First-principles data

formula  space group  functional  formation energy [eV per atom]  observed
cesium niobate (CsNbO3)  P-1  DFT (r2SCAN)  -2.72  -
calcite-type zinc carbonate  -  DFT (PBE)  -1.40  formation enthalpy = -194.2 kcal/mol (298 K)
PH5Cl4  C2/m  r2SCAN+D4  -0.49  -
CuMnSeI  P3m1  r2SCAN+rVV10  -0.53  -
Zr4NiGa  I422  DFT (r2SCAN)  -0.38  -
cubic lithium sulfide  -  DFT (PBEsol)  -1.36  formation enthalpy = -441.4 kJ/mol (298.15 K)
Li2Mn3CuAs3  Pmmn  DFT (r2SCAN)  -0.54  -
CaCo2MnO6  P63/m  DFT (r2SCAN)  -2.01  -
KTaV2O8  P-3m1  DFT (r2SCAN)  -2.72  -
CuCdVO4  Cmcm  DFT (r2SCAN)  -1.79  -
Fe3Ir4Al  P-3m1  DFT (r2SCAN)  -0.41  -
Zn2Ni3OsO8  R-3m  DFT (r2SCAN)  -1.30  -